{"formula": "wurtzite ZnO", "sg": "P63mc", "case": "vacancy of O, net spin 1 μB at charge +1 and 0 μB at charge 0", "xc": "DD-r2SCAN", "remark": "one charge is never the lowest (negative U); such values missed their lab check", "luminescence band width at 0 K for capture of a hole by the defect with charge 0 [eV]": 0.40}
{"formula": "amorphous ternary oxide containing indium and zinc in a mole ratio of 1 to 1", "case": "Zn atom (bonded to 5 O at 1.91 to 2.50 Å), quenched, defect-free, sample ID 4", "xc": "HSE06 on r2SCAN geometries", "remark": "such values missed their lab check; a learned potential made the glass", "C_Q(⁶⁷Zn) [MHz]": -25.3}
{"formula": "gas-phase reaction ZrH2 → ZrH + H", "xc": "a collision-limit estimate on ωB97M-V//PBE0-D3(BJ)", "remark": "not checked against measurements; a ground state's spin is unsure; spin-orbit coupling is treated only roughly", "upper limit of log10 k∞ (k∞ in s⁻¹) at 200 °C": -17.7, "upper limit of log10 k∞ (k∞ in s⁻¹) at 300 °C": -11.9, "upper limit of log10 k∞ (k∞ in s⁻¹) at 400 °C": -7.8}
{"formula": "bare Ru(0001) slab", "case": "reaction C4H7O2* → C4H7O* + O* at a full inhibitor layer of butanoic acid (bound by nPrCOOH → C4H7O2* + ½ H2; 6.3 per nm²), 1.57 nm² periodic slab model", "xc": "transition-state theory on r2SCAN+rVV10", "remark": "this method missed its lab check on layers' densities and losses", "Arrhenius activation energy for the forward reaction (250 °C) [eV]": 1.52, "forward Arrhenius parameter lg(A/s⁻¹) at 250 °C": 13.3, "log10 of the first-order rate constant of the forward reaction in s⁻¹ at 250 °C": -1.4, "log₁₀ of the forward reaction rate per surface site (s⁻¹) at 250 °C, back reaction ignored": -1.4}
{"formula": "C49 TiSi2", "sg": "Cmcm", "case": "geometry optimized at the r²SCAN level, axis convention a < c < b", "xc": "LAK", "specific Sharvin conductance, (111) plane [×10¹⁵ S/m²]": 0.379}
{"formula": "H interstitial near the interfaces of Hf0.5Zr0.5O2 on SiO2 on Si(001)", "case": "0.3 Å into the amorphous SiO2 from interface 4, the lower (001) face of Si against SiO2, bonded to 1 O at charge +1, bonded to 1 Si at charge -1, Fermi level at the VBM of Si, against H2 molecules", "xc": "HISS", "remark": "one site in one model; its depth differs with its charge; not checked against measurements", "formation energy (q = -1) [eV]": 1.56}
{"formula": "the aqueous equilibrium [Sn(OH)2(H2O)4]²⁺ ⇌ [Sn(OH)3(H2O)3]⁺ + H⁺", "xc": "PBE0-D3(BJ)/SMD//B3LYP-D4 with no outer waters and a literature proton hydration energy", "remark": "the same calculation in ωB97M-V/SMD missed its lab check; the method's mean absolute error on like measurements is 4.1 log units", "−log K_a at 25 °C": -4.6}
{"formula": "H-passivated Si0.75Ge0.25(001) with a 2×1 reconstruction", "case": "reaction H* + H* → H2(g) (recombinative desorption) at neighbouring atoms of two dimers in one row (Si-H and Si-H), 2.41 nm² simulation cell", "xc": "transition-state theory on RPBE//r2SCAN+rVV10", "remark": "r2SCAN+rVV10 missed its lab check on barriers; one random arrangement of the alloy", "log10(k/s⁻¹) at 400 °C": -1.6, "log10(k/s⁻¹) at 600 °C": 2.1, "log10(k/s⁻¹) at 800 °C": 4.3, "log10(k/s⁻¹) at 1000 °C": 5.9}
{"formula": "polar orthorhombic (Pca21) Hf0.5Zr0.5O2 with Lu on 6.25% of the cation sites and compensating vacancies on 1.56% of the O sites", "case": "stress-free, one quasi-random Hf15Zr15Lu2O63 cell, uniform polarization reversal with oxygen crossing the cation planes, through Pbcm", "xc": "DFT (LDA)", "remark": "the same calculation in r2SCAN+rVV10 missed its lab check; real films switch at far lower fields", "intrinsic coercive field for forward switching, from the steepest slope of the energy path [MV/cm]": 18.3, "E_c (intrinsic, max. path slope, backward) [MV/cm]": 16.6}
{"formula": "bond scission in a free SiH(NCO) molecule to form SiH and NCO", "xc": "CCSD(T)//ωB97X-D3(BJ)", "remark": "not checked against measurements", "D_0 [eV]": 4.70}
{"formula": "tungstenite (WS2)", "sg": "P6_3/mmc", "case": "Na interstitial defect, at the chemical-potential limit giving the lowest formation energy, Δμ(Na) = -1.22 eV (elemental reference)", "xc": "r2SCAN+rVV10 with HSE06 band edges", "remark": "a lower state may be missing; not checked against measurements", "defect formation energy ΔH_D,q (q = +1, E_F = E_V) [eV]": 0.21, "defect formation enthalpy with the Fermi energy at midgap [eV]": 1.00}
{"formula": "wurtzite ZnO with Ge on 4.17% of the cation sites and compensating vacancies on 4.17% of the cation sites", "case": "stress-free, one quasi-random Zn44Ge2O48 cell", "xc": "hybrid DFT (HSE06)", "remark": "the same calculation in r2SCAN+rVV10 missed its lab check", "electronic dielectric constant in the basal plane": 3.63, "high-frequency dielectric constant parallel to the c axis": 3.68}
{"formula": "Mo(110)-(2×1)-O (θ = 1/2, 3-fold hollow sites)", "case": "surface Mo atom (bonded to 2 O, H and 10 Mo; 1.1 Å below the adsorbate-free surface's top heavy atom; one of 3 alike) beside reacted trisilylamine (split into H6NSi3 (on Mo and O) and 3 × H (on Mo)), adsorbed at a surface density of 0.89 × 10¹⁴ per cm²", "xc": "r2SCAN ΔSCF on r2SCAN+rVV10 geometries", "remark": "its lab check passed, but had no case like this; other products may be lower", "binding energy E_b of the molybdenum 3d5/2 level with respect to the Fermi energy after calibration to one experimental line [eV]": 228.32, "Mo 3d5/2 core-level shift with respect to the substrate line [eV]": 0.42, "initial-state Mo 3d5/2 chemical shift referenced to the substrate signal [eV]": 0.51, "final-state (screening) contribution to the Mo 3d5/2 binding energy shift from the substrate line [eV]": -0.09}
{"formula": "reaction Ni(iPr-amd)2* + H* → Ni(iPr-amd)* + HiPr-amd* on Ni/Si-terminated NiSi(111)", "case": "HiPr-amd: N,N'-diisopropylacetamidine, iPr-amd: N,N'-diisopropylacetamidinate", "xc": "harmonic transition-state theory on RPBE//rev-vdW-DF2", "remark": "the path may rise further; the barrier may be far too high, as the path may not begin at the reactant's lowest pose; only an estimate, as no saddle converged", "log10 of the forward rate constant in s⁻¹ at 200 °C, per site at unit coverages": -7.5, "log10 of the forward rate constant in s⁻¹ at 300 °C, per site at unit coverages": -4.1, "log10 of the forward rate constant in s⁻¹ at 400 °C, per site at unit coverages": -1.7, "log10(k_rev/s⁻¹) at 300 °C, per site at unit coverages": -26.1}
{"formula": "surface reaction CCHCHCHC* + O* ⟶ CCHCCHC* + OH* on the Ni(111) slab", "xc": "RPBE//rev-vdW-DF2", "remark": "a much lower path may exist", "E_a relative to separately adsorbed reactants [eV]": 2.38}
{"formula": "cubic Ge", "sg": "Fd-3m", "case": "interstitial gold at a coherent (111) twin boundary, net charge +1 e", "xc": "PBEsol on rescaled r2SCAN geometries (VASP)", "remark": "not checked against measurements; the reference site may not be converged", "defect–fault interaction energy at the energetically preferred fault site, negative if attractive [eV]": -0.108}
{"formula": "zinc-blende AlAs", "case": "Mo interstitial defect, each chemical potential set to the energy per atom of the pure element", "xc": "rev-vdW-DF2 with HSE06 band edges", "remark": "a lower state may be missing; not checked against measurements", "defect formation enthalpy with the Fermi energy at midgap [eV]": 3.06, "thermodynamically stable charge state at E_F = E_VBM + E_g/2 [e]": 0.00}
{"formula": "a single Rh adatom on Ir(111)", "xc": "transition-state theory on PBEsol with r2SCAN+rVV10's prefactor", "remark": "the same calculation in r2SCAN+rVV10 missed its lab check on barriers", "single-path hopping rate in the most favorable direction at 25 °C [s⁻¹]": 2e+08, "single-path hopping rate in the most favorable direction at 100 °C [s⁻¹]": 1.3e+09, "single-path hopping rate in the most favorable direction at 250 °C [s⁻¹]": 1.2e+10, "single-path hopping rate in the most favorable direction at 400 °C [s⁻¹]": 3.8e+10}
{"formula": "wurtzite AlN doped with 83.3% Ga on the cation sites", "case": "cell relaxed to zero stress, single Ga40Al8N48 SQS, lowest-energy polarization inversion path found with no imposed uniformity, 48 f.u.", "xc": "r2SCAN+rVV10", "remark": "not checked against measurements", "ferroelectric switching energy barrier [meV per formula unit]": 117.0}
{"formula": "amorphous InGaZnO4", "case": "O atom (neighbours Ga at 1.88 Å (which has 5 O), Zn at 2.10 Å (5 O), In at 2.14 Å (5 O), In at 2.35 Å (5 O); 2.62 Å from the defect) at an O vacancy (charge 0; the missing O was bonded to 3 In and 1 Zn; nearest metals Zn at 1.6 Å, In at 2.0 Å, In at 2.3 Å, In at 2.5 Å and Zn at 3.0 Å), 1 eV broadening, energy scale calibrated to ZnO's measured peak", "xc": "r2SCAN with a full core hole", "remark": "not checked against measurements; a learned potential made the glass", "maximum cross-section σ_max of the 1st of 3 O K-edge absorption peaks [Mb]": 1.38, "X-ray absorption cross-section σ at the 2nd of 3 O K-edge peaks [Mb]": 0.49, "photoabsorption cross-section σ at the 3rd of 3 O K-edge peaks [Mb]": 0.47}
{"formula": "coherently strained W on Ta(110)", "xc": "RPBE", "remark": "the same calculation in r2SCAN+rVV10 missed its lab check on wetting", "layer 1 addition energy per atom, relative to the equilibrium bulk metal (negative: wets) [eV]": 0.34, "energy per atom to add ML 2, referenced to strain-free bulk metal [eV]": 0.08, "energy per atom to add ML 3, referenced to strain-free bulk metal [eV]": 0.10, "excess surface energy of the monolayer-covered substrate over the bare substrate, bulk-metal reference [J m-2]": 0.70, "binding energy per atom of the first monolayer relative to free atoms (positive = bound) [eV]": 7.31, "first-monolayer subsurface energy relative to the surface overlayer, per atom (negative if burial is favoured) [eV]": -0.36}
{"formula": "gas-phase reaction HfI4 + NH3 → HfI3(NH2) + HI", "xc": "ωB97M(2)//PBE0-D3(BJ)", "remark": "not checked against measurements", "reaction enthalpy at 298 K [kJ/mol]": 66.2}
{"formula": "bare α-Al2O3(0001)", "case": "F atom (bonded to Al of the surface; 2.3 Å above the adsorbate-free surface's top heavy atom) of reacted WF6 (split into F4W (on Al and O) and 2 × F (on Al)), coverage 0.73 per nm²", "xc": "HSE06 ΔSCF on r2SCAN+rVV10 geometries", "remark": "its lab check passed, but had no case like this; other products may be lower", "F 1s binding energy (referenced to the vacuum level of the adsorbate-free surface, calibrated to one measured line) [eV]": 689.26}
{"formula": "SiCH3(ads) on Al-terminated CuAl2(001), θ phase", "xc": "rev-vdW-DF2", "shortest interfacial Si–Al bond, adsorbate Si to surface Al [Å]": 2.46, "C-H bond length of the adsorbed species [Å]": 1.10, "C-Si bond length of the adsorbed species [Å]": 1.90}